DFT results

crystal & symmetry & theory & mean atoms-in-molecules (AIM) basin volume for Ba [Å3] & mean atoms-in-molecules (AIM) basin volume for Ni [Å3] & mean atoms-in-molecules (AIM) basin volume for Cu [Å3] \\
\hline
Ba2NiCu & R3m & r2SCAN+rVV10 & 44.8 & 22.5 & 21.5 \\